Calculated properties

compound	space group	theory	remark	result
Bi5Al2O12	C2/m	DFT-r2SCAN	metallic, and in good metals electrons carry most of the heat	K/μ 2.65; vl 4.80 km s⁻¹; vt 2.40 km s⁻¹; mean sound velocity vm 2.70 km s⁻¹; θ_Debye 340 K; minimum lattice thermal conductivity κ_min 0.96 W/(m·K)
YMo2Fe2	I4/mmm	DFT-r2SCAN	-	total magnetic moment per atom 0.00 μB/atom
PtAuSn6	C2/m	DFT-r2SCAN	-	number of electrons in occupied 5p states per Sn atom 2.5; centre of gravity of the occupied Sn 5p states with respect to the Fermi energy -2.81 eV
HfPd2Zn2	C2/c	DFT-r2SCAN	-	Bader volume averaged over Hf sites 13.3 Å3; Bader volume averaged over Pd sites 18.4 Å3; Bader volume averaged over Zn sites 13.7 Å3
Pd2Cu2Ag3	Cmmm	DFT-r2SCAN	-	interband part of Im ε(ω) at a photon energy of 0.5 eV 63; interband part of Im ε(ω) at a photon energy of 0.75 eV 26; interband part of Im ε(ω) at a photon energy of 1 eV 18; interband part of Im ε(ω) at a photon energy of 1.25 eV 18; interband part of Im ε(ω) at a photon energy of 1.5 eV 18; interband part of Im ε(ω) at a photon energy of 2 eV 13
Li8TiO6	P63cm	r2SCAN shifted to the HSE06 gap	-	static refractive index n(0) 1.70; high-frequency dielectric constant 2.90; RI at 589 nm 1.73; birefringence Δn at long wavelengths 0.004; birefringence Δn at 589 nm 0.004; Abbe value 43
Y4CoAg	F-43m	DFT-r2SCAN	-	density of states at the Fermi level 1.04 per eV per atom
Sr2Rh3CuBi4	P-4m2	r2SCAN+rVV10	-	enthalpy of formation -0.41 eV/atom